Simulation summary

r²SCAN with HSE06 band edges gives Vac_S in Cu3STe3V (space group R3m, rhombohedral) a number of unpaired electrons in the +1 charge state of 1 and a number of unpaired electrons in the 0 charge state of 0.00.

r²SCAN predicts that a (100)-oriented surface of CsCl-type RuV (outermost layer a half layer of Ru, subsurface V) has a mean in-plane tensile surface stress of 3.2 N/m.